Simulation summary

Within MACE-MPA-0 (machine-learned potential), Ca2SiGeO6 (space group Fm-3m) is found to have a volume of 10.0 Å³/atom.

Within PET-OMAD-S (machine-learned potential), Bi7Sb (space group R3m) is found to have a volume of 33.9 Å³/atom.

Within DFT-PBEsol, Pt2AuCuPd4 (space group I4/mmm) is found to have a volume of 14.6 Å³/atom.

Within DFT (r2SCAN), Ti6Cu4In3Pb3 (space group Amm2) is found to have a volume of 17.9 Å³/atom.

Within DFT-PBEsol, TiMnCoGe (space group F-43m) is found to have a volume of 11.9 Å³/atom.

Within vdW-DF-cx, AgAu3In (space group C2/c) is found to have a volume of 17.8 Å³/atom.

Within mBEEF, Y3Al3In2N8 (space group P2/m) is found to have a volume of 12.2 Å³/atom.

Within PET-MAD-S 1.6 (machine-learned potential), Cu3BiS4 (space group P-43m) is found to have a volume of 20.3 Å³/atom.

MoPd2 (space group R-3m) was studied in PET-OMAD-S (machine-learned potential), where its volume equals 14.7 Å³/atom.

MgHgZnS3 (space group Imm2) was studied in PET-OMat-S (machine-learned potential), where its volume equals 23.3 Å³/atom.

FeCo3Pd2 (space group P-3m1) was studied in EAM (force field), where its volume equals 12.7 Å³/atom.

ordered Al0.25Ga0.75PS3Se (space group P1) was studied in DFT-PBEsol, where its volume equals 22.8 Å³/atom.